Simulation summary

r2SCAN+rVV10 gives the band of the bend of OH bonded to Si (mixed with the motion of the slab's own bonds; the lower in wavenumber of 2 such; one mode per cell) at the reacting site before the step O-H* + SiHCl3 → O-SiHCl2* + HCl on amorphous SiO2 with a surface OH density of 4.1 nm⁻² (lateral cell size 1.5 nm²) (remark: such values missed their lab check in r2SCAN+rVV10; one small patch, and a learned potential made the glass; less sure, as it couples to atoms that were held) a harmonic frequency of 830 cm⁻¹.

r2SCAN+rVV10 gives the band of the antisymmetric stretch of H bonded to two B (the higher in wavenumber of 2 such; one mode per cell) at the reacting site after the step Si-H* + B2H6 → Si-B2H5* + H2 on H-terminated Si(100)-(2×1) (one H per dimer atom) (lateral cell size 1.2 nm²) (remark: the product may have lower forms) a harmonic frequency of 1814 cm⁻¹ and a vibrational wavenumber in the harmonic approximation with hydrogen exchanged for deuterium of 1309 cm⁻¹.

PBEsol gives the band of the C-C stretch of CH3 bonded to C (mixed with the rock of CH3 bonded to C; the lower in wavenumber of 2 such; 2 modes per cell) at the reacting site after the step O-H* + Si(OEt)4 → O-Si(OEt)3* + EtOH on amorphous InGaZnO4 with a surface OH density of 6.9 nm⁻² (lateral cell size 1.2 nm²) (remark: such values missed their lab check in r2SCAN+rVV10; one small patch, and a learned potential made the glass; the product may have lower forms) an intensity-weighted centroid of the harmonic frequencies of 915 cm⁻¹.

r2SCAN+rVV10 predicts that a gain peak (mostly the antisymmetric C-H stretch of CH3 bonded to Si) in the infrared difference spectrum (after less before, reacting groups only, field normal to the surface, 20 cm-1 line width) of the step O-H* + SiMe3(NMe2) → O-SiMe3* + HNMe2 on amorphous HfO2 with a surface OH density of 6.7 nm⁻² (lateral cell size 1.2 nm²) (remark: such values missed their lab check in r2SCAN+rVV10; one small patch, and a learned potential made the glass; the product may have lower forms) has a harmonic frequency of 3071 cm⁻¹.

rev-vdW-DF2 predicts that the band of the symmetric C-H stretch of CH2 bonded to C and Si (one mode per cell) at the reacting site after the step O-H* + Si(nPr)Cl3 → O-Si(nPr)Cl2* + HCl on hydroxylated α-Al2O3(0001), with 15.3 bridging OH per nm² (1.4 nm² cell) (remark: such values missed their lab check in r2SCAN+rVV10; the product may have lower forms) has a harmonic frequency of 2933 cm⁻¹.

rev-vdW-DF2 predicts that the band of the antisymmetric N-C stretch of CH3 bonded to N (mixed with the rock of CH3 bonded to N; the lower in wavenumber of 2 such; 3 modes per cell) at the reacting site after the step Hf(NMe2)4 → Hf(NMe2)3* + NMe2* on GaN(10-10), clean surface (lateral cell size 1.0 nm²) (remark: the product may have lower forms) has an intensity-weighted centroid of the harmonic frequencies of 1025 cm⁻¹.

r²SCAN predicts that a pair made of a B-for-Ga substitution and an As vacancy in gallium(III) arsenide (charge +3, C3v symmetry, local vibrational mode: the highest of 2, 2-fold degenerate) has a harmonic vibrational frequency of 614 cm⁻¹, a harmonic frequency calculated in the 64-atom host supercell with one k-point of 611 cm⁻¹ and a harmonic LVM frequency for ¹⁰B instead of ¹¹B at the defect B site of 642 cm⁻¹.

r²SCAN predicts that interstitial H next to interstitial H in zinc-blende GaP [F-43m] (charge 0, D2d symmetry, local vibrational mode: the highest of 3, mainly a stretch of H-H) has a harmonic vibrational frequency of 4111 cm⁻¹, a harmonic frequency calculated in the 64-atom host supercell with one k-point of 4125 cm⁻¹ and a harmonic vibrational frequency of the doubly deuterated defect (both H → D) of 2908 cm⁻¹.

r2SCAN+rVV10 predicts that a gain peak (mostly the N-H stretch of NH bonded to two Si) in the infrared difference spectrum (after less before, reacting groups only, field normal to the surface, 20 cm-1 line width) of the step N-H* + HfCl4 → N-HfCl3* + HCl on (10-10)-oriented β-Si3N4 with 4.5 NH2 and 4.5 NH surface species per nm² (lateral cell size 1.3 nm²) (remark: such values missed their lab check in r2SCAN+rVV10; the product may have lower forms) has a harmonic frequency of 3565 cm⁻¹.

r2SCAN+rVV10 gives the band of the torsion of CH3 bonded to two Mo and Pt (mixed with the symmetric Mo-C stretch of CH3 bonded to two Mo and Pt; one mode per cell) at the reacting site after the step Pt(MeCp)Me3 → Pt(MeCp)Me2* + Me* on pristine Mo(110) slab (lateral cell size 1.1 nm²) (remark: such values missed their lab check in r2SCAN+rVV10; other bonds also changed, which the equation doesn't show; the product may have lower forms) a harmonic frequency of 414 cm⁻¹ and a vibrational wavenumber in the harmonic approximation with hydrogen exchanged for deuterium of 321 cm⁻¹.

r2SCAN+rVV10 predicts that a gain peak (mostly the Si-H stretch of SiH bonded to three C) in the infrared difference spectrum (after less before, reacting groups only, field normal to the surface, 20 cm-1 line width) of the step Si-H* + Hf(NMe2)4 → Si-Hf(NMe2)3* + HNMe2 on 4H-SiC(0001), with one H on each top Si atom (1.0 nm² cell) (remark: the product may have lower forms) has a harmonic frequency of 2150 cm⁻¹.